Calculated properties

With PBE, we obtain for Cu4CoNiSn2 (Amm2) (+1.2% uniaxial strain along [001]) a mean atomic volume of 14 Å³ per atom.

With r2SCAN, we obtain for triclinic CrMgO6Ti2 (P1) a calculated lowest unoccupied minus highest occupied band energy on the Brillouin-zone sampling grid (can exceed the band gap, 0 if smaller than 0.1 eV) of 0.37 eV.

Calculations on tetragonal PdSi2Zr (P4/mmm) with PET-OMat-S (machine-learned potential) yield a VRH shear modulus G of 26.94 GPa, a Young's modulus E in the Hill approximation of 75.76 GPa, a c11 of 152.0 GPa, a c12 of 145.6 GPa, a c13 of 100.3 GPa and a c33 of 217.1 GPa.

With PBEsol, we obtain for PtCo2Si3 (P4/mmm) a lowest Γ-point phonon frequency excluding acoustic modes (imaginary reported as negative) of -38.27 cm-1.

With PBE, we obtain for a two-dimensional structure of InSbSe3 (at the lattice parameters of BiSbSe3) an effective mass of electrons of 0.15 m_e.

Calculations on monoclinic Ag4BaO4Sr (C2) (at the lattice parameters of SrAg4PbO4) with PBE yield a calculated lowest direct band-gap energy E_dir of 1.529 eV.

Calculations on trigonal C6NbSi3Ta2 (P3m1) with PET-OMAD-S (machine-learned potential) yield a mean atomic volume of 12 Å³ per atom.

With LDA, we obtain for a two-dimensional structure of HfS8Sn2Zr an ionization energy of 6.8 eV.

Calculations on rock salt cesium chloride (Fm-3m) with PBEsol yield a Hill-averaged Poisson ratio of 0.306, a polycrystalline longitudinal elastic wave velocity vl of 2.656 km/s, a S-wave velocity of the polycrystalline material of 1.405 km/s and a Debye characteristic temperature from elastic data of 135.7 K. In the lab, CsCl (CsCl structure, Pm-3m) shows a longitudinal speed of sound of 2.839 km/s (polycrystal, derived from elastic constants and density, VRH average). In the lab, CsCl (CsCl type, Pm-3m) shows a transverse speed of sound of 1.586 km/s (298 K, Hill average from single-crystal constants, ultrasonic pulse). In the lab, CsCl (Pm-3m) shows a Debye temperature of 175 K. In the lab, CsCl (cubic, Pm-3m) shows a Poisson's ratio of 0.27 (293 K, polycrystal average from single-crystal data).

With rev-vdW-DF2, we obtain for trigonal AlAsBN (P3m1) a mean atomic volume of 14 Å³ per atom.

With PBEsol, we obtain for trigonal GaInSb2 (P3m1) (remark: doubtful: the k-mesh, or the interpolation on it, may be too coarse) an empirically predicted hardness HV of 3.621 GPa, a polycrystalline longitudinal elastic wave velocity vl of 3.720 km/s, a S-wave velocity of the polycrystalline material of 2.064 km/s and a Debye characteristic temperature from elastic data of 216.6 K.

With LDA, we obtain for orthorhombic GeO4Si (Imm2) (7.5 GPa) a calculated band-gap energy of 4.4 eV.